DFT results

Formula	Symmetry	Functional	Remark	Highest zone-center phonon [cm⁻¹]
MoAlB4	P6/mmm, #191	MACE-MPA-0 (machine-learned potential)	without LO-TO splitting	843